DFT results

formula, symmetry, case, method, remark, result
TaWC, "P3m1, No. 156", "substitutional silicon on the carbon site, 1 in every 9 substituted", SCAN, -, density of states within about 0.4 eV of the Fermi level 0.341 states/eV per atom
SiGe2C, P-4m2, "In substituting for Si, 1 in 8", PBE+D3, -, density of states within about 0.4 eV of the Fermi level 0.190 states/eV per atom
TiNb₂TaC₄, "P2/m, No. 10", -, AM05, -, density of states within about 0.4 eV of the Fermi level 0.338 states/eV per atom
IrPd2Ni5Si8, Pm, "Li substituting for Ni (site 2 of 5), 10% Li", GGA-PBEsol, -, density of states within about 0.4 eV of the Fermi level 0.319 states/eV per atom
GeSi₈C₃, "P3m1, No. 156", -, PBE+D3, -, density of states within about 0.4 eV of the Fermi level 0.207 states/eV per atom
Au₃Cu₃Sn₂, "Amm2, No. 38", "substitutional silver on the gold site (site 2 of 2), dopant: Ag, 8.33%", GGA-PBEsol, -, density of states within about 0.4 eV of the Fermi level 0.274 states/eV per atom
NbWSe₂Te₂, "P3m1, No. 156", "substitutional arsenic on the selenium site (next to 3 Nb), dopant: As, 25%", LDA, "doubtful: the average over energy may be far from the value at the Fermi level itself, and can even change the other way", density of states within about 0.4 eV of the Fermi level 0.479 states/eV per atom
ZrMoS4, P-6m2, "neutral S-on-Mo antisite, 54-atom cell", r²SCAN, -, density of states within about 0.4 eV of the Fermi level 0.261 states/eV per atom
Cr3Si-type Mo₃Os, -, "substitutional platinum on the osmium site, 1 in every 8 substituted", r²SCAN, -, density of states within about 0.4 eV of the Fermi level 0.940 states/eV per atom
HfMoN2, P-6, "Zr substituting for Hf (3-fold site), 11.1% Zr", GGA-PBEsol, -, density of states within about 0.4 eV of the Fermi level 0.196 states/eV per atom
FeS, -, "substitutional lithium on the iron site in a sheet, dopant: Li, 5.56%", GGA-PBE, -, density of states within about 0.4 eV of the Fermi level 0.528 states/eV per atom
AuAg₃, "Cmmm, No. 65", -, LDA, doubtful, density of states within about 0.4 eV of the Fermi level 0.253 states/eV per atom
MoP, "P3m1, No. 156", -, GGA-PBE, -, density of states within about 0.4 eV of the Fermi level 0.404 states/eV per atom
Nb₂WMoS₈, "P3m1, No. 156", -, PBE+D3(BJ), doubtful, density of states within about 0.4 eV of the Fermi level 0.349 states/eV per atom
LiAg₃, "Imm2, No. 44", -, LAK, -, density of states within about 0.4 eV of the Fermi level 0.284 states/eV per atom
NbWSe4, Pmmn, "neutral Li interstitial, 24-atom cell", GFN1-xTB (tight binding), -, density of states within about 0.4 eV of the Fermi level 0.457 states/eV per atom
YRu2Si2, I4/mmm, -, WC, -, density of states within about 0.4 eV of the Fermi level 0.503 states/eV per atom
Nb₄N₅, "I4/m, No. 87", -, PW91, -, density of states within about 0.4 eV of the Fermi level 0.234 states/eV per atom
Sc₈Al₇Au, "I4/mmm, No. 139", near pair, r²SCAN, -, density of states within about 0.4 eV of the Fermi level 0.529 states/eV per atom
Sr4Sn2BiSbP4, Fmm2, -, r²SCAN, -, density of states within about 0.4 eV of the Fermi level 0.265 states/eV per atom
Cu₆PAs, "P4/mmm, No. 123", "neutral copper vacancy defect (next to 8 Cu and 4 P), 32-atom simulation cell", GGA-PBEsol, -, density of states within about 0.4 eV of the Fermi level 0.316 states/eV per atom
SnGeSb₂, "R3m, No. 160", "substitutional selenium on the antimony site (next to 1 Ge and 3 Sn), dopant: Se, 12.5%", GGA-PBEsol, -, density of states within about 0.4 eV of the Fermi level 0.344 states/eV per atom
hexagonal close-packed Ru, -, "neutral single vacancy, 36-atom simulation cell", r²SCAN, -, density of states within about 0.4 eV of the Fermi level 0.817 states/eV per atom
rock-salt HfC, Fm-3m, "Ti substituting for Hf, 1 in 16", GGA-PBE, -, density of states within about 0.4 eV of the Fermi level 0.143 states/eV per atom
ZrCuSi2, P4/nmm, -, r²SCAN, doubtful, density of states within about 0.4 eV of the Fermi level 0.331 states/eV per atom
TiIrO₄, "P4̄2₁m, No. 113", -, r²SCAN, -, density of states within about 0.4 eV of the Fermi level 0.354 states/eV per atom
KFe₂As₂, "I4/mmm, No. 139", -, GGA-PBE, -, density of states within about 0.4 eV of the Fermi level 0.756 states/eV per atom; spin polarisation near the Fermi level -57.78 %; largest spin moment on one atom 0.900 μB
TaMoSe₃Te, "P3m1, No. 156", -, PBE+D3(BJ), -, density of states within about 0.4 eV of the Fermi level 0.403 states/eV per atom
NiPt₃GeSi₃, "Pm, No. 6", -, r²SCAN, -, density of states within about 0.4 eV of the Fermi level 0.259 states/eV per atom; energy of mixing from Ni4GeSi3 and Pt4GeSi3 in the Pm structure -0.799 meV/atom
AlB₄N₃P₂, "Cm, No. 8", "neutral aluminum antisite on the phosphorus site (4-fold site), 30-atom simulation cell", GGA-PBEsol, -, density of states within about 0.4 eV of the Fermi level 0.052 states/eV per atom
MoSi₂C₃, "P3m1, No. 156", "neutral molybdenum vacancy defect (site 1 of 2), 48-atom simulation cell", r²SCAN, -, density of states within about 0.4 eV of the Fermi level 0.227 states/eV per atom
Pt4S2SbSe5, P3m1, far pair, r²SCAN+SOC, -, density of states within about 0.4 eV of the Fermi level 0.233 states/eV per atom